{"formula": "As₂Ca₄LiOSb", "sg": "I4/mcm, no. 140", "xc": "r²SCAN+rVV10", "volume [Å³/atom]": 23}
{"formula": "HfTiOs2P2", "sg": "P-62m", "xc": "r2SCAN meta-GGA", "volume [Å³/atom]": 14}